Calculated properties

When the reaction O-H* + Mo(MeCp)(CO)2(NO) → O-Mo(CO)2(NO)* + MeCpH (Mo(MeCp)(CO)2(NO) = dicarbonyl(methylcyclopentadienyl)(nitrosyl)molybdenum) at a full inhibitor layer of (dimethylamino)trimethylsilane (bound by SiMe3(NMe2) + H* → SiC3H9* + C2H7N; 2.7 per nm²), less one molecule per cell, on amorphous Al2O3 with 7.2 OH per nm² (1.11 nm² cell, gas at 10 Pa) is calculated with transition-state theory on rev-vdW-DF2//r2SCAN+rVV10 (remark: not checked against measurements; an unconfirmed saddle; one patch of a glass that a learned potential made; the slab has a lower form; with estimated vibrations), the log10 of the net rate per site in s⁻¹, ignoring competing reactions (150 °C) is -13.4, the log10 of the net rate per site in s⁻¹, ignoring competing reactions (250 °C) is -11.3 and the log10 of the net rate per site in s⁻¹, ignoring competing reactions (350 °C) is -9.8.